Simulation summary

Task: estimate the DFT (PBE) result for a (110)-cut slab of KCl (thickness ~9 Å, Na replacing the outermost K atoms).
Answer: mean distance to the nearest neighbour 2.866 Å, height between the outermost atoms 6.325 Å and distance from a replaced site to the nearest atom of the rest of the film 2.747 Å

Task: estimate the HSE06 hybrid DFT result for a (311)-cut slab of Sr (thickness ~8 Å, Pb replacing the outermost Sr atoms) (remark: doubtful: the step to a band edge, which was taken from another method's bands, may not hold here).
Answer: calculated band gap 0.00 eV

Q: What does PET-OMat-S (machine-learned potential) give for AgIn5Li2 (I4/mmm, No. 139)?
A: The volume is 22.1 Å³/atom.

Q: What does PET-OMat-S (machine-learned potential) give for Sn substituting for Al (site 5 of 5) in InAl5N6 (Cm) (1 in 15)?
A: The substitution energy is 3.87 eV.